With r²SCAN, we obtain for tetragonal SrPtSn2Si (I4mm) a lowest optical phonon frequency at Γ (imaginary shown as negative) of 83.23 cm-1.